Computed values

compound	space group	system	method	remark	result
monoclinic TaSe3 (tantalum triselenide)	P21/m	-	r²SCAN+rVV10	-	density of states within about 0.4 eV of the Fermi energy 0.170 states/eV per atom
monoclinic Sc3SnS2	C2/m	-	PET-OMat-S (machine-learned potential)	-	volume 20.0 A^3/atom
cubic YRuRhSn(110)	F-43m	9.2-Å-thick slab	r2SCAN	-	⟨dNN⟩ 2.770 angstrom; z_max − z_min of the slab's atomic positions 7.367 angstrom; minimum interatomic distance 2.702 angstrom
trigonal Mg3Ag2Ga4Al2	P-3m1	-	PBEsol	without LO-TO splitting	top zone-centre optical mode 249 cm^-1
monoclinic Ag2In2GeO6	C2/m	-	PBEsol	-	CBM effective mass 0.40 m0
orthorhombic Co2In3AgCu4	Amm2	-	PBEsol	-	density 9.183 g/cm^3; ⟨dNN⟩ 2.566 angstrom; cell parameter a 4.280 angstrom; unit cell dimension b 4.281 angstrom; length of lattice vector c 16.27 angstrom; mean Ag–neighbor distance (12 nearest neighbors) 2.942 angstrom
tetragonal DyNi2P2	I4/mmm	-	MACE-MPA-0 (machine-learned potential)	-	volume 14.1 A^3/atom
orthorhombic VNbO4	Pbcn	-	WC	-	total magnetic moment per atom 0.33 μB/atom